formula	space group	system	method	remark	result
HfC	No. 225	Pt_Hf defect	DFT (r2SCAN)	-	QTAIM atomic charge q(Pt) 0.33 e; local magnetic moment on Pt 0 μB; relaxation volume -3.2 Å^3; shortest platinum-carbon distance 2.32 Å
(101)-oriented alpha-cristobalite SiO2 with 4.9 Q3 Si-OH surface sites per nm²	-	band of the antisymmetric N-C stretch of CH3 bonded to N (the highest in wavenumber of 3 such; one mode per cell) at the reacting site after the step Hf-O-H* + SiH(NMe2)3 → Hf-O-SiH(NMe2)2* + HNMe2 (earlier: HfCl4 binds at O-H and loses Cl as HCl, then H2O replaces the grafted group's Cl with OH, releasing HCl (three times)), computational cell 1.6 nm² in area	rev-vdW-DF2	not checked against measurements; the product may have lower forms	out-of-plane IR intensity per cell 59 km/mol
a-HfO2 (6.7 OH/nm²)	-	C atom (bonded to 3 H and N) of intact adsorbed HNEtMe, adsorbed at an areal density of 0.84/nm²	r2SCAN ΔSCF on r2SCAN+rVV10 geometries	not checked against measurements; one small patch, and a learned potential made the glass	core-level C 1s binding-energy shift (relative to C bonded to 3 H and N in gaseous HNEtMe) -0.86 eV; initial-state part of the C 1s shift (relative to C bonded to 3 H and N in gaseous HNEtMe) 0.55 eV; final-state (screening) part of the C 1s shift (relative to C bonded to 3 H and N in gaseous HNEtMe) -1.41 eV
an O vacancy in amorphous In-Si oxide (In:Si = 5:1)	-	mean over sites, Fermi level at the conduction band minimum, against ½O2	DD-PBE0	a learned potential made the glass; not checked against measurements; some of its traps are shallow in r2SCAN, and may ionise in a larger cell	formation energy in charge state 0 3.83 eV
Mg/Hf co-doped rocksalt AlN with 12.5% Mg and 12.5% Hf on the cation sites	-	fully relaxed Al36Mg6Hf6N48 supercell, one special quasi-random structure	DFT (r2SCAN)	the same calculation in r2SCAN+rVV10 missed its lab check	E − E_wz 259.4 meV per formula unit
reaction Rh(acac)(cod)* → Rh(CH3C(O)CHC(CH2)O)(cod)* + H* on Rh(211) precovered with 1.1 acac per nm²	-	1.78 nm² cell, acac: acetylacetonate, cod: 1,5-cyclooctadiene	rev-vdW-DF2	this method missed its lab check on clean surfaces' barriers	activation energy (E_a) relative to the adsorbed reactant state 0.36 eV; E_TS − E(gas-phase reactant) -3.12 eV
4H-SiC	-	nearest-neighbor As_Si–F_i pair, 4H polytype, charge 0, on the Si site with 4 C at 1.88 to 1.89 Å, atom: F with 3 Si at 1.87 to 1.90 Å and 6 C at 2.26 to 2.31 Å, part of the defect	r2SCAN ΔSCF	such values missed their lab check, which had only other elements	F 1s XPS chemical shift vs. F on the C site (q = +1) -2.38 eV; initial-state contribution to the F 1s core-level shift relative to substitutional F on the C site in charge state +1 -2.47 eV; final-state relaxation contribution to the F 1s BE shift (reference: F on the C sublattice at charge +1) 0.09 eV
S substituting for Si at the coincidence interface of tetragonal WSi2(110) with Ta-terminated WC-type TaN(0001)	-	one solute atom per 0.71 nm², matched at 4:9 surface cells, rotated by 0.2°, TaN strained by 3.1% and 2.3%	DFT (r2SCAN)	not checked against measurements; an idealized interface, with no sites tried inside the TaN; the host has moments that may be an artifact; the conductor would break within itself first	energy of segregation to the TaN free surface created by fracture, from a substitutional site in bulk WSi2 (negative if exothermic) -5.05 eV
GaAs	-	nearest-neighbor Zn_Ga–V_As pair, M_tot = 0 μ_B at q = +2, M_tot = 1 μ_B at q = +1	HISS	one charge is never the lowest (negative U); such values missed their lab check	vertical emission energy for radiative electron capture at charge state +2 0.64 eV; E_abs for electron photoemission to the conduction band from q = +1 (vertical) 1.63 eV; vertical PL energy, valence band hole captured by the defect at q = +1 0.09 eV; vertical valence-band-to-defect transition energy, initial charge +2 1.08 eV
rhombohedral perovskite LaAlO3	-	nearest-neighbor Mg_Al–N_O pair, charge +4, C1 symmetry, further mode above the host's phonon bands: the 2nd highest of 2, largest on an O with 2 Al and 2 La as neighbours	DFT (r2SCAN)	-	harmonic frequency ω 834 cm⁻¹
reaction Ti(CH3)Cp2* → TiCp2* + CH3* on Si-terminated TiSi(210) (axes b < c < a)	-	-	optB88-vdW//rev-vdW-DF2	the same calculation in rev-vdW-DF2 missed its lab check; the surface itself rearranges; only an estimate, as no saddle converged	activation energy (E_a) relative to the adsorbed reactant state 0.84 eV
molybdenite (MoS2)	No. 194	nearest-neighbor F_S–P_S pair, 2H polytype, at the measured lattice, charge 0, atom: Mo with 1 F at 2.23 Å, 4 S at 2.37 to 2.40 Å and 1 P at 2.41 Å, 2.2 Å from the defect	PBEsol ΔSCF on r2SCAN geometries	such values missed their lab check, which had only other elements	ΔE_B(Mo 3d) relative to the perfect crystal -0.05 eV
breaking of the Ge-Si bond in a cluster model of SiGe, GeH(OH)2-SiH3, on reaction with NH2O⁻ in the aqueous phase	-	extra explicit waters: 3, etchant: 1 M, mechanism: associative	LC-ωPBE-D3(BJ)/SMD//B3LYP-D4	this method missed its lab check; ωB97M-V's barriers for Ge and SiGe are far above those from measured etch rates	free energy of activation ΔG_act (25 °C, max. rise from reactants or any prior minimum) 102.1 kJ/mol; log₁₀(k_TST/s⁻¹) per bond (25 °C, [etchant] = 1 M) -5.1
amorphous InGaO_x (In/Ga = 1/1)	-	O atom (bonded to 3 Ga; 3.40 Å from the defect) at an O vacancy holding two H (charge +2; as one H on metal and a hydroxyl; the missing O was bonded to 3 Ga; nearest metals Ga at 1.9 Å, Ga at 2.0 Å, Ga at 2.4 Å, In at 3.3 Å and Ga at 3.3 Å)	HSE06 on r2SCAN geometries	such values missed their lab check; a learned potential made the glass	¹⁷O NMR quadrupolar coupling parameter C_Q 6.20 MHz
amorphous InZnO_x (In/Zn = 2/1)	-	H atom (of a hydroxyl; nearest O at 1.012 and 1.61 Å; its O has In at 2.19 Å (which has 6 O), In at 2.22 Å (6 O), In at 2.25 Å (6 O)) at interstitial H (charge +1; as a hydroxyl; nearest metals In at 2.6 Å, In at 2.7 Å, In at 2.8 Å, In at 2.9 Å and In at 3.0 Å)	LAK on r2SCAN geometries	such values missed their lab check, which had only other elements; a learned potential made the glass	NQCC C_Q for ²H 0.162 MHz; η (EFG) 0.06
zirconium adatom on palladium (111)	-	-	transition-state theory on PBEsol	the same calculation in r2SCAN+rVV10 missed its lab check on barriers; only a scale, as the barrier is under 3 kT	hopping rate per path in the easiest direction at 400 °C 2.6e+11 s⁻¹
pristine anatase TiO2(001)	-	etch step CF4(g) → CF3 (on 1 O and 1 Ti) + F (on 1 Ti), with the surface's Ti-O parted (CF4 breaking its C-F bond), periodic surface cell, 1.28 nm² in area	RPBE//r2SCAN+rVV10	not checked against measurements; the surface is metastable, as it has a lower form	adsorption energy E_ads prior to reaction, with negative values for exothermic adsorption 0.27 eV; product energy with respect to the separated reactants -1.79 eV
solid Ti(C12H23P)2Cl4 (C12H23P has SMILES C1CCC(PC2CCCCC2)CC1)	-	molecular crystal, space group P21/c, 2 formula units per primitive cell	PBE0-D4//rev-vdW-DF2	the same calculation in rev-vdW-DF2 missed its lab check on differences between like compounds; melting and decomposition are ignored; this method overstates metal-organics' vapor pressures, on average over tenfold	log10 of the vapor pressure in Pa at 25 °C -9.3; log10 of the vapor pressure in Pa at 275 °C 4.3; log10 of the vapor pressure in Pa at 325 °C 5.6; log10 of the vapor pressure in Pa at 375 °C 6.7; sublimation point at 1 Torr 484 K
clean W(110)	-	Zr atom (bonded to 4 N) of intact adsorbed Zr(NMe2)4, adsorbed at an areal density of 0.88/nm²	RPBE ΔSCF on r2SCAN+rVV10 geometries	its lab check passed, but had no case like this; its calibration, in a metal, may not carry over; at best metastable, as a reacted form is lower; less sure for a transition metal in a compound	E_B(Zr 3d5/2) (E_F = 0, calibrated to one experimental line) 179.66 eV
a single Cu adatom on Al(111) with Mg in a quarter of its top layer	-	-	r2SCAN+rVV10	the added element's arrangement is assumed	adatom–Al bond length (shortest) at the most stable site 2.35 Å; adatom height at the lowest-energy site, relative to the outermost atom of the clean surface 1.20 Å; magnitude of the adatom's Hirshfeld magnetic moment (spin only) at the lowest-energy site 0.00 μB
amorphous InZnO_x (In/Zn = 1/5)	-	O atom (bonded to 4 Zn; 3.82 Å from the defect) at interstitial H (charge -1; as a hydroxyl; nearest metals Zn at 2.3 Å, Zn at 2.5 Å, Zn at 2.5 Å, Zn at 2.5 Å and In at 2.8 Å)	DFT (r2SCAN)	not checked against measurements; a learned potential made the glass; it may ionize in a larger cell; metals trap two of the electrons, and in HSE06 such forms are almost never as stable as charge +1; includes a lasting rearrangement of the glass; without the cell's charged background, about 0.2 eV higher per unit of positive charge; with the core hole its sign may differ	O 1s BE shift (initial state only) vs. mean O BE of the defect-free film -0.24 eV; initial-state contribution to the O 1s binding energy shift, referenced to the same atom with no defect present -0.01 eV
non-crystalline Si2N2O with functional groups at areal densities of 1.7 nm⁻² (NH2), 3.4 nm⁻² (OH) and 3.4 nm⁻² (NH)	-	etch step (*NH)2(*O)Si(OH) + H2O(g) → (*NH)2Si(OH)2 + *OH (H2O breaking the Si-O back bond), Si site with initial bond lengths Si-O 1.62, 1.66 Å and Si-N 1.70, 1.73 Å, breaking the 1.66 Å bond, 1.18 nm² cell	rev-vdW-DF2//r2SCAN+rVV10	r2SCAN+rVV10 missed its lab check on barriers; a lower path may exist; its edge-sharing tetrahedra may be unusually reactive; one patch of a glass that a learned potential made; one site of one small amorphous model; the surface is metastable, as it has a lower form	energy barrier from the adsorbed reactants to the transition state 2.11 eV; relative TS energy (separated reactants = 0) 1.42 eV; backward barrier 1.86 eV
clean Ga-adatom GaN(0001)-(2×2) surface	-	reaction NH2N(CH3)2(g) → NH2* + N(CH3)2* (dissociative adsorption; NH2 goes to the Ga rest atom and N(CH3)2 to the Ga adatom) at an adatom and the nearest rest atom (bare Ga and bare Ga), slab model with a 1.05 nm² lateral cell	transition-state theory on rev-vdW-DF2//r2SCAN+rVV10	r2SCAN+rVV10 missed its lab check on barriers	decadic logarithm of the rate per available site in 1/s, from the gas phase over the barrier, at 1 Torr and 700 °C 4.1; decadic logarithm of the rate per available site in 1/s, from the gas phase over the barrier, at 1 Torr and 900 °C 3.7; decadic logarithm of the rate per available site in 1/s, from the gas phase over the barrier, at 1 Torr and 1100 °C 3.5; lg(k/s⁻¹), adsorbed state → TS, at 700 °C 9.5; lg(k/s⁻¹), adsorbed state → TS, at 900 °C 10.2; lg(k/s⁻¹), adsorbed state → TS, at 1100 °C 10.7
In-Ga-Zn oxide (amorphous, 5:1:6 metal atomic ratio)	-	O atom (bonded to 3 In; 2.62 Å from the defect) at interstitial H (charge -1; as H on metal; nearest metals Zn at 1.6 Å, In at 2.6 Å, Zn at 2.7 Å, Ga at 3.1 Å and Zn at 3.1 Å)	DFT (r2SCAN)	not checked against measurements; a learned potential made the glass; usually not the lowest form at this charge; includes a lasting rearrangement of the glass; without the cell's charged background, about 0.2 eV higher per unit of positive charge; with the core hole its sign may differ	O 1s BE shift (initial state only) vs. mean O BE of the defect-free film -0.52 eV; initial-state contribution to the O 1s binding energy shift, referenced to the same atom with no defect present -0.24 eV
solid Fe(C11H11ClSi) (C11H11ClSi has SMILES C[Si](Cl)(c1ccc[cH-]1)c1ccc[cH-]1)	-	molecular crystal, space group Cc, Z = 2 per primitive cell	PBE0-D4//rev-vdW-DF2	the same calculation in rev-vdW-DF2 missed its lab check on differences between like compounds	E_sub (no ZPE or thermal corrections) 91.3 kJ/mol; ΔH_subl at T = 298 K 86.4 kJ/mol; change in D4 dispersion energy on sublimation (static, gas minus crystal) 93.9 kJ/mol
In-Ga-Zn oxide (amorphous, 3:1:1 metal atomic ratio)	-	O atom (of a hydroxyl; neighbours Zn at 2.09 Å (which has 4 O), In at 2.19 Å (6 O), In at 2.36 Å (6 O); H at 0.987 Å; 0.99 Å from the defect) at interstitial H (charge -1; as a hydroxyl; nearest metals Zn at 2.5 Å, Ga at 2.7 Å, In at 2.7 Å, Zn at 2.7 Å and In at 2.9 Å)	DFT (r2SCAN)	such values missed their lab check; a learned potential made the glass; it may ionize in a larger cell; metals trap two of the electrons, and in HSE06 such forms are almost never as stable as charge +1	¹⁷O NMR quadrupolar coupling parameter C_Q -5.85 MHz; η (EFG) 0.66
amorphous GaZnO_x (Ga/Zn = 1/5)	-	Zn atom (bonded to 4 O; 3.91 Å from the defect) (the lower in coupling of 2 such) at an O vacancy holding two H (charge +2; as one H on metal and a hydroxyl; the missing O was bonded to 4 Zn; nearest metals Zn at 1.9 Å, Zn at 2.0 Å, Zn at 2.4 Å, Zn at 2.7 Å and Zn at 3.5 Å)	LAK on r2SCAN geometries	such values missed their lab check; a learned potential made the glass	⁶⁷Zn quadrupolar coupling constant C_Q -8.1 MHz
pristine NiAl(110)	-	ordered monolayer of the carboxylic acid C13H23F3O2 (R-COOH → RCOO* + ½ H2, R = 12,12,12-trifluorododecyl)	rev-vdW-DF2	not checked against measurements; a small difference, which magnifies errors	ΔE_rxn per additional molecule for a coverage change from 2.89 to 3.46 nm⁻² (exothermic if negative) -2.4 eV; ΔE_rxn per additional molecule for a coverage change from 3.46 to 4.33 nm⁻² (exothermic if negative) -2.7 eV
In-Ga-Zn oxide (amorphous, 1:4:1 metal atomic ratio)	-	O atom (bonded to 3 Ga at 1.87 to 1.89 Å), quenched sample no. 8, free of defects	LAK on r2SCAN geometries	such values missed their lab check; a learned potential made the glass	¹⁷O NMR quadrupolar coupling parameter C_Q 5.69 MHz
conversion of surface-bound CO to surface C and surface O on iridium (111) already carrying 7.8 CO per square nanometre	-	slab area 1.03 × 10⁻¹⁴ cm² per cell	rev-vdW-DF2	the layer rearranges into a higher form than its reference, and a lower one may exist	stretched C-O bond length in the TS geometry (bond breaking) 1.85 Å; magnitude of the imaginary frequency at the transition state in the rigid-slab approximation 471 cm⁻¹; transition-state net Bader charge of the adsorbate -0.92 e; zero-point energy correction to the forward activation energy -0.09 eV
reaction Ti(CH3CH(CH3)O)4* → Ti(CH3CH(CH2)O)(CH3CH(CH3)O)3* + H* on Si/Ti-terminated Ti5Si3(0001)	-	-	harmonic transition-state theory on RPBE//rev-vdW-DF2	the program warned about an electronic state	log10(k_f/s⁻¹) at 200 °C 0.4; log10(k_f/s⁻¹) at 300 °C 2.5; log10(k_f/s⁻¹) at 400 °C 4.0; log10(k_rev/s⁻¹) at 300 °C, per site at unit coverages -2.7; log10 γ at 300 °C, γ = reaction probability per gas-surface collision -12.5
gaseous Mn(NH2)(CO)3	-	name: amidotricarbonylmanganese	B2GP-PLYP-D3(BJ)//ωB97X-D3(BJ)	not checked against measurements; spin-contaminated	EA (vertical) 0.49 eV